First-principles data

1. monoclinic KMnF2Cl2 (space group C2/m, no. 12), neutral K vacancy, supercell of 24 atoms: HSE06 (remark: not the ground state) net spin magnetization integrated over the cell 15 μ_B, highest spin magnetic moment among all atomic sites 3.693 μ_B
2. monoclinic aluminium orthovanadate (space group P2/c, no. 13), neutral Li at an interstitial site, supercell of 24 atoms: optB86b-vdW+U net spin magnetization integrated over the cell 1 μ_B, highest spin magnetic moment among all atomic sites 0.966 μ_B
3. monoclinic CsAsH (space group C2/m, no. 12), neutral H vacancy, supercell of 54 atoms: DD-PBE0 net spin magnetization integrated over the cell 1 μ_B, highest spin magnetic moment among all atomic sites 0.236 μ_B
4. cubic antiperovskite Ca3GeO, Ta substituting for Ca, 1/24 substitution: mBEEF net spin magnetization integrated over the cell 3 μ_B, highest spin magnetic moment among all atomic sites 1.778 μ_B
5. trigonal RbHgTlCl6 (rubidium mercury thallium chloride) (space group P312, no. 149), neutral Li at an interstitial site, supercell of 27 atoms: r2SCAN+D3(BJ)-ATM (remark: doubtful: the moment doesn't fit the electron count, so bands are partly filled on this k-mesh) net spin magnetization integrated over the cell 0.750 μ_B, highest spin magnetic moment among all atomic sites 0.082 μ_B
6. rhombohedral ScGa3Al3N7 (scandium gallium aluminum nitride) (space group R3m, no. 160), Zn substituting for Ga (site 2 of 3), 16.7% Zn-doped: r2SCAN (remark: doubtful: the moment doesn't fit the electron count, so bands are partly filled on this k-mesh) net spin magnetization integrated over the cell 0.750 μ_B, highest spin magnetic moment among all atomic sites 0.347 μ_B
7. SrLa2SnO6 (space group P21/c), Al substituting for Sn, 1 in 4: r2SCAN+rVV10 net spin magnetization integrated over the cell 1 μ_B, highest spin magnetic moment among all atomic sites 0.284 μ_B
8. tetragonal copper zinc tin sulphide (space group I-4, no. 82), Se substituting for Cu (site 1 of 2), 1/8 substitution: PBEsol (remark: doubtful) net spin magnetization integrated over the cell 0.434 μ_B, highest spin magnetic moment among all atomic sites 0.116 μ_B
9. triclinic Mg2CdZn3Te6 (magnesium cadmium zinc telluride) (space group P1, no. 1), In substituting for Mg (site 2 of 2), 1/4 substitution: DD-r2SCANH (remark: doubtful) net spin magnetization integrated over the cell 0.000 μ_B, highest spin magnetic moment among all atomic sites 0.000 μ_B
10. rhombohedral ZnIrF6 (zinc iridium fluoride) (space group R-3, no. 148), Fe substituting for Ir, 1/4 substitution: r2SCAN net spin magnetization integrated over the cell 9 μ_B, highest spin magnetic moment among all atomic sites 4.195 μ_B
11. rhombohedral double perovskite Ba2BiTaO6, Ag substituting for Bi, 1/4 substitution: r2SCAN (remark: doubtful: the moment doesn't fit the electron count, so bands are partly filled on this k-mesh) net spin magnetization integrated over the cell 1.407 μ_B, highest spin magnetic moment among all atomic sites 0.472 μ_B
12. rhombohedral Cd5Zn2Se7 (cadmium zinc selenide) (space group R3m, no. 160), Bi substituting for Se (site 3 of 7), 1/21 substitution: LDA net spin magnetization integrated over the cell 0.923 μ_B, highest spin magnetic moment among all atomic sites 0.451 μ_B